First-principles data

We ran hybrid DFT (HSE06) on a complex of a N atom occupying an O lattice site and a N atom occupying an O lattice site (NO–NO) in HfZrO4 (HZO) (space group Pc, no. 7) (polar orthorhombic phase, Hf and Zr in alternate (001) planes, charge -1, spin 1/2, on the O site with 2 Hf and 1 Zr at a mean 2.11 Å and the O site with 2 Hf and 2 Zr at a mean 2.19 Å, about C1 symmetry, nucleus: Zr with 5 O at 2.06 to 2.29 Å and 2 N at 2.09 to 2.21 Å, 2.21 Å from the atom with the most spin) (remark: this charge is never the stable one; the sign means little, as η is near 1) and found that its quadrupole coupling eQVzz/h of ⁹¹Zr is 23.5 MHz and its field-gradient asymmetry η is 0.93.
When a complex of a Mg atom occupying a Zr lattice site and a vacant O site (MgZr–VO) in m-zirconium dioxide (charge +1, spin 1/2, on the O site with 3 Zr at a mean 2.09 Å, about C1 symmetry, nucleus: Zr with 7 O at 2.09 to 2.34 Å, 3.9 Å from the atom with the most spin) is calculated with r2SCAN on HSE06 geometries (remark: this charge is never the stable one; the sign means little, as η is near 1), the quadrupole coupling eQVzz/h of ⁹¹Zr is -32.1 MHz.